At the harmonic transition-state theory on r2SCAN+rVV10//rev-vdW-DF2 level, the reaction Al(CH3CH(CH2)CH3)(iPr-amd)* → Al(iPr-amd)* + CH3CH(CH2)CH3* on Al-terminated NiAl(100) (iPr-amd: N,N'-diisopropylacetamidinate) (remark: the same calculation in rev-vdW-DF2 missed its lab check on barriers) shows a log10(k$_f$/s⁻¹) at 200 °C of -3.3, a log10(k$_f$/s⁻¹) at 300 °C of -0.4, a log10(k$_f$/s⁻¹) at 400 °C of 1.6 and a log10 of the reverse rate constant in s⁻¹ at 300 °C, per site at unit coverages of -2.1.
According to transition-state theory on PBEsol with r2SCAN+rVV10's prefactor, a single Fe adatom at an A step (with a square microfacet) of Cu(111) (remark: the same calculation in r2SCAN+rVV10 missed its lab check on barriers; the prefactor is assumed, and may be tenfold off) has a per-path rate constant for interlayer exchange down the step at 25 °C of 7.8e+07 s⁻¹, a per-path rate constant for interlayer exchange down the step at 100 °C of 6.1e+08 s⁻¹, a per-path rate constant for interlayer exchange down the step at 250 °C of 6.3e+09 s⁻¹ and a per-path rate constant for interlayer exchange down the step at 400 °C of 2.3e+10 s⁻¹.
At the r2SCAN+rVV10 level, antipolar orthorhombic (Pbca) HfO2 with Sr on 6.25% of the cation sites and Mo on 6.25% of the cation sites (stress-free, one quasi-random Hf28Sr2Mo2O64 cell) (remark: not checked against measurements) shows a pseudocubic short-axis length of 5.022 angstrom, a middle pseudocubic lattice parameter of 5.079 angstrom and a longest pseudocubic lattice constant of 5.230 angstrom.
According to RPBE on r2SCAN geometries, a single interstitial W atom in a-Mo$_2$C (relaxation started from the biggest holes in the network, averaged over sites) (remark: not checked against measurements; a learned potential made the glass) has an incorporation energy with respect to bulk W of 1.31 eV.
According to HISS, oxygen vacancy near the HfO$_2$/GaAs(110) interface (depth 5.4 Å into a-HfO$_2$ above interface 1, the upper GaAs(110) face, bonded to 3 Hf) (remark: one site in one model; a metastable level in HSE06; not converged with the cell's size; a lower structure may be missing; the same calculation in HSE06 missed its lab check) has an E(+2/+1) − E$_V$, with E$_V$ of GaAs of 1.32 eV.
At the r2SCAN on HSE06 geometries level, the magnesium–zinc complex ($\mathrm{Mg_{Ga}}$–$\mathrm{Zn_{Ga}}$) in wurtzite GaN [#186] (charge 0, spin 1, about Cs symmetry, nucleus: N with 3 Ga at 1.92 to 1.94 Å and 1 Zn at 2.01 Å, 3.22 Å from the atom with the most spin, mean of 2 alike) (remark: probably depends on the cell's size; in a test radical the isotropic part was over 25% off the all-electron value) shows an isotropic part of the nitrogen-14 hyperfine tensor of 4.81 MHz and a ¹⁴N dipolar HFCC A$_{dip}$ (A∥ = A$_{iso}$ + 2A_dip) of 2.83 MHz.
At the DD-r2SCAN level, a titanium dopant on a hafnium site in ordered Hf$_{0.5}$Zr$_{0.5}$O$_2$ [#7] (μ$_{tot}$(q = -1) = 1 μB, μ$_{tot}$(q = -2) = 2 μB) shows a configuration-coordinate difference ΔQ between the q = -1 and q = -2 equilibrium geometries of 1.44 amu^½ Å and a max. atomic displacement, -1/-2 of 0.16 angstrom.
According to r2SCAN+rVV10, the reaction O-H* + GaMe3 → O-GaMe2* + CH4 (first ligand exchange) on hydroxylated wurtzite ZnO(10$\bar{1}$0) with 3.0 terminal OH, 3.0 bridging OH and 3.0 H$_2$O per nm² (surface supercell of 1.34 nm²) (remark: not checked against measurements) has a ΔE$_{ads}$ before reaction (negative if bound) of -1.05 eV, a reaction energy ΔE, separated reactants → separated products of -2.14 eV, a reaction energy excluding product desorption (separated reactants to adsorbed products) of -2.38 eV and a product desorption energy of 0.24 eV.
According to r2SCAN on HSE06 geometries, a chromium dopant on a gallium site in zincblende GaAs [#216] (charge -1, spin 2, about Cs symmetry, nucleus: Ga with 4 As at 2.41 to 2.46 Å, 4.07 Å from the atom with the most spin) has a Voronoi spin population of the atom of 0.021 electrons.
At the PBEsol level, an anatase cell of 16 TiO$_2$ units with 1 Sc and 1 P occupying Ti positions (lowest-energy arrangement identified, zero stress, space group P1, ideal anatase setting with a ≤ b, monodomain, clamped (constant-strain) response at 0 K) (remark: the same calculation in r2SCAN+rVV10 missed its lab check; the cell is polar, so this may be a frozen ferroelectric's response) shows an average static permittivity ⟨ε$_s$⟩ of 65.4, a static dielectric constant along a of 81.9, a static κ along the b axis of 89.5 and a static relative permittivity along the c axis of 24.7.
At the r2SCAN level, an In atom (bonded to 6 O; to 5 O without the defect; 2.85 Å from the defect) at interstitial H (charge +1; as a hydroxyl; nearest metals In at 2.6 Å, In at 2.6 Å, In at 2.9 Å, In at 3.4 Å and In at 3.5 Å) in amorphous In-Zn-O with In:Zn = 2:1 (remark: not checked against measurements; a learned potential made the glass; without the cell's charged background, about 0.2 eV higher per unit of positive charge; with the core hole its sign may differ) shows an initial-state In 1s core-level binding energy shift relative to the In average in the defect-free film of 0.17 eV and an initial-state In 1s core-level binding energy shift relative to the same atom in the defect-free structure of 0.26 eV.
At the PBEsol on r2SCAN+rVV10 geometries level, a vacuum-separated Hf$_{0.5}$Zr$_{0.5}$O$_2$ ($\bar{1}$11) slab containing 6 cation layers and constructed from the monoclinic structure (space group P21/c) (Hf and Zr in alternate planes, with 2 H2O taken up on each face, doped with 1 Si for Hf per 44 Å² cell, dopants in the middle layers) (remark: not checked against measurements; sensitive to the arrangement of H; its sign can depend on which middle layer the dopants took) shows a doping-induced shift in the vacuum-level offset (high-E$_{vac}$ side minus low-E$_{vac}$ side, as assigned before doping) of -0.43 eV.
At the DD-RSH-CAM level, a zinc dopant on an aluminum site in cubic ordered Ga$_{0.25}$Al$_{0.75}$P [#215] (alloy with an ordered atomic arrangement) (remark: not converged with the cell's size; this method missed its lab check) shows a (0/−) thermodynamic transition level above the valence band edge of 0.15 eV and a (0/−) thermodynamic transition level below the conduction band edge of 2.31 eV.
At the DLPNO-CCSD(T)/CBS//B3LYP-D4 plus ωB97M-V/SMD solvation level, the process SiF$_2$(OH)(CH$_3$) + H$_2$O$_2$ → SiF$_2$(OH)(OCH$_3$) + H$_2$O in the aqueous phase (undissociated solutes at 1 mol L⁻¹ in pure water, no explicit solvent molecules) (remark: checked against only a few measurements) shows a reaction Gibbs energy Δ$_r$G at 25 °C of -326.3 kJ/mol.
At the r2SCAN ΔSCF on r2SCAN+rVV10 geometries level, a surface O atom (bonded to 2 Hf, and to Ga of the adsorbate; 0.7 Å below the adsorbate-free surface's top heavy atom) beside the adsorbed product of the step O-H* + O-Ga(OH)2* → (O)2Ga(OH)* + H2O (earlier: GaMe3 binds at O-H and loses Me as CH4, then H2O replaces the grafted group's Me with OH, releasing CH4 (twice)) on hydroxyl-covered monoclinic HfO$_2$($\bar{1}$11) with OH densities of 2.3 nm⁻² (terminal) and 2.3 nm⁻² (bridging) (coverage 0.76 × 10¹⁴ cm⁻²) (remark: its lab check passed, but had no case like this; the product may have lower forms) shows an O 1s core-level binding energy (CLBE, from the surface's pre-adsorption vacuum level, aligned to one measured peak) of 535.20 eV, an O 1s binding energy shift relative to the substrate peak of -0.01 eV, an initial-state part of BE(O 1s) − BE(substrate O 1s) of -0.30 eV and a final-state component of the O 1s CLS (referenced to the substrate line) of 0.29 eV.
At the ωB97X-D3(BJ) level, the gas-phase reaction SiCl$_2$F$_2$ + HF → SiClF$_3$ + HCl shows an interatomic distance R(Si-F) of the newly created bond in the first product of 1.57 angstrom, a Mayer bond order of the new Si-F bond in the first product of 1.19, a charge on Si in the first product from Hirshfeld population analysis of 0.59 e, a H–Cl internuclear separation for the new bond in the second-listed product of 1.28 angstrom and a Mayer bond order of the second product's new hydrogen–chlorine bond of 0.99.